At the r2SCAN+rVV10 level, silanol-terminated alpha-cristobalite SiO2 (101) surface (4.9 single OH/nm²) after a HF uptake of 1.2 molecules/nm² (1.63 nm^2 surface supercell) shows an average Bader atomic charge before the modification, for lifted surface O bonded to 1 of the added H of -1.46 e and a mean Bader charge on the modified surface, lifted O bonded to 1 added H of -1.19 e.

According to r2SCAN+rVV10, aminated monoclinic HfO2(001), with 3.8 bridging NH2 and 3.8 bridging OH per nm², after replacing 3.8 NH2 per nm² by F (1.05 nm^2 surface supercell) (remark: the starting surface has a lower form) has an avg. Bader partial charge prior to modification, surface Hf binding 1 added F of 2.68 e, a ⟨q_Bader⟩ after modification, surface Hf coordinated by 1 added F of 2.72 e, an avg. Hf-O back bond length, surface before modification, intact bonds, surface Hf with 1 added F of 2.124 Å and an avg. Hf-O back bond length, modified surface, intact bonds, surface Hf with 1 added F of 2.121 Å.

According to r2SCAN+rVV10, a rearranged configuration of a-Al2O3 with surface OH after HCl adsorption at 0.9 molecules/nm² (1.11 nm^2 surface supercell) (remark: a rebuilt layer, which a real surface needn't reach; one patch of a glass that a learned potential made) has an avg. Bader partial charge prior to modification, surface O binding 1 added H of -1.71 e, a ⟨q_Bader⟩ after modification, surface O coordinated by 1 added H of -1.49 e, an avg. O-Al back bond length, surface before modification, intact bonds, surface O with 1 added H of 1.877 Å and an avg. O-Al back bond length, modified surface, intact bonds, surface O with 1 added H of 1.868 Å.

At the r2SCAN+rVV10 level, Cl-substituted AlN(0001) (6.0 NH2 replaced per nm², top Al initially 75% NH2-capped and 25% NH3-capped) (1.00 nm^2 surface supercell) (remark: a rebuilt layer, which a real surface needn't reach; the polar slab has an unscreened field) shows an average Bader atomic charge before the modification, for lifted surface Al bonded to 1 of the added Cl of 2.50 e and a mean Bader charge on the modified surface, lifted Al bonded to 1 added Cl of 2.50 e.